ZrTiN in Pmmn, phosphorus-for-nitrogen substitution, 1 in 8 by DFT-PBEsol → density of states within about 0.4 eV of the Fermi energy 0.676 states/eV per atom
Hf$_{2}$MoN$_{3}$ in P$\bar{6}$m2, carbon-for-nitrogen substitution (site 3 of 3), 1 in 24 by DFT (r2SCAN) → density of states within about 0.4 eV of the Fermi energy 0.527 states/eV per atom
TiNb$_{2}$Ru$_{6}$Al$_{3}$ in I4/mmm, neutral antisite ruthenium on the niobium sublattice, 24-atom cell by DFT (r2SCAN) → density of states within about 0.4 eV of the Fermi energy 0.485 states/eV per atom
InBi in P4/nmm by HSEsol → density of states within about 0.4 eV of the Fermi energy 0.282 states/eV per atom
Y2Zn2In in P4/mbm, neutral Zn-on-In antisite, 30-atom cell by DFT-PBEsol → density of states within about 0.4 eV of the Fermi energy 0.793 states/eV per atom
La$_{5}$TlSe$_{2}$S$_{2}$ in Cm by DFT-PBEsol → density of states within about 0.4 eV of the Fermi energy 0.505 states/eV per atom, enthalpy of mixing ΔH$_{mix}$ from the I4/m end members La$_{5}$TlSe$_{4}$ and La$_{5}$TlS$_{4}$ 5.976 meV/atom
Sc3Hf5N8 in R-3m, neutral Hf-on-Sc antisite, 32-atom cell by HSE12s → density of states within about 0.4 eV of the Fermi energy 0.229 states/eV per atom
Hf$_{3}$Cu$_{4}$Si$_{4}$ in C2/m, neutral interstitial hydrogen atom, 33-atom cell by r2SCAN+D3(BJ)+SOC → density of states within about 0.4 eV of the Fermi energy 0.357 states/eV per atom
Ti$_{5}$Si in R32 by DFT (LDA) → density of states within about 0.4 eV of the Fermi energy 1.013 states/eV per atom
RuCuAl$_{3}$ in I4mm, neutral antisite ruthenium on the copper sublattice, 25-atom cell by DFT (r2SCAN) → density of states within about 0.4 eV of the Fermi energy 0.209 states/eV per atom
Ir$_{5}$Ge$_{7}$ in I4mm by r2SCAN-L → density of states within about 0.4 eV of the Fermi energy 0.389 states/eV per atom
SnSbTe$_{3}$ in P$\bar{1}$, neutral antisite antimony on the tellurium sublattice (next to 3 Sb and 3 Sn), 30-atom cell by hybrid DFT (HSE06) → density of states within about 0.4 eV of the Fermi energy 0.377 states/eV per atom
Y4TeSe2 in R-3m by MS0 → density of states within about 0.4 eV of the Fermi energy 0.565 states/eV per atom
PtNi$_{3}$ in P6$_{3}$/mmc, manganese-for-nickel substitution, 1 in 18 by hybrid DFT (HSE06) (remark: doubtful: the cells may be in different spin or electronic states, so their differences needn't come from the stated change) → density of states within about 0.4 eV of the Fermi energy 0.303 states/eV per atom, spin polarization near E$_{F}$ -39.46 %, net spin magnetic moment per cell 22.47 μ_B, largest single-site spin moment (m$_{max}$) 4.000 μ_B
Zr$_{4}$NbC$_{5}$ in R$\bar{3}$m, neutral zirconium-site vacancy (site 1 of 2), 30-atom cell by hybrid DFT (HSE06) → density of states within about 0.4 eV of the Fermi energy 0.188 states/eV per atom
La$_{3}$CBi in Pm$\bar{3}$m by WC → density of states within about 0.4 eV of the Fermi energy 0.770 states/eV per atom
Y$_{2}$Ru$_{3}$Cu in R$\bar{3}$m, neutral antisite copper on the ruthenium sublattice, 24-atom cell by r2SCAN-L → density of states within about 0.4 eV of the Fermi energy 0.903 states/eV per atom
La$_{2}$Os$_{4}$GaCu$_{3}$C$_{2}$ in I4mm by HSEsol+SOC → density of states within about 0.4 eV of the Fermi energy 0.382 states/eV per atom
ordered Ge$_{2.5}$Si$_{4.5}$C in Pmm2, arsenic-for-germanium substitution (next to 1 C), 1 in 20 by HSE12s → density of states within about 0.4 eV of the Fermi energy 0.083 states/eV per atom
NbGe2 in P3212 by DFT-PBEsol → density of states within about 0.4 eV of the Fermi energy 0.356 states/eV per atom
NbW$_{6}$Mo$_{5}$ in Immm, neutral molybdenum-site vacancy (site 1 of 3), 24-atom cell by hybrid DFT (HSE06) → density of states within about 0.4 eV of the Fermi energy 0.408 states/eV per atom
Au$_{2}$Ag$_{7}$InSn$_{2}$ in Amm2, neutral silver-site vacancy (next to 8 Ag and 4 Au), 36-atom cell by rVV10 (remark: doubtful) → density of states within about 0.4 eV of the Fermi energy 0.303 states/eV per atom
hexagonal HfB$_{2}$, fluorine-for-boron substitution, 1 in 16 by r2SCAN+SOC → density of states within about 0.4 eV of the Fermi energy 0.170 states/eV per atom
Ba3Ag8 in Immm, Pd substituting for Ag (site 1 of 4), 1 in 24 by HSE03 → density of states within about 0.4 eV of the Fermi energy 0.358 states/eV per atom
Sr$_{6}$RhGa$_{2}$ in P31m by r2SCAN+SOC → density of states within about 0.4 eV of the Fermi energy 0.684 states/eV per atom
PtCoO$_{2}$ in R$\bar{3}$m, cadmium-for-cobalt substitution, 1 in 7 by r2SCAN+rVV10 (remark: doubtful) → density of states within about 0.4 eV of the Fermi energy 0.365 states/eV per atom
Cr$_{23}$C$_{6}$ in Fm$\bar{3}$m, manganese-for-chromium substitution (3-fold site), 1 in 23 by optB88-vdW → density of states within about 0.4 eV of the Fermi energy 0.869 states/eV per atom
VF$_{3}$ in Pm$\bar{3}$m, neutral vanadium-site vacancy, 32-atom cell by DFT-PBEsol → density of states within about 0.4 eV of the Fermi energy 0.458 states/eV per atom, spin polarization near E$_{F}$ 99.41 %, net spin magnetic moment per cell 11 μ_B, largest single-site spin moment (m$_{max}$) 1.617 μ_B
CuSb in P21/m by DFT (r2SCAN) → density of states within about 0.4 eV of the Fermi energy 0.397 states/eV per atom
CaYCu$_{2}$Ge$_{2}$ in P$\bar{3}$m1, neutral antisite yttrium on the copper sublattice, 24-atom cell by DFT (r2SCAN) → density of states within about 0.4 eV of the Fermi energy 0.340 states/eV per atom
VCuGa$_{2}$ in P4/mmm, neutral antisite vanadium on the copper sublattice, 32-atom cell by TASK → density of states within about 0.4 eV of the Fermi energy 0.352 states/eV per atom
ordered Zn$_{2}$MgIn$_{0.5}$Ga$_{0.5}$ in P$\bar{1}$ by DFT-PBEsol (remark: doubtful: it relaxed to a cell whose proportions differ from the given one's by over 8%) → density of states within about 0.4 eV of the Fermi energy 0.330 states/eV per atom, enthalpy of mixing ΔH$_{mix}$ from the C2/m end members Zn$_{2}$GaMg and Zn$_{2}$InMg 4.873 meV/atom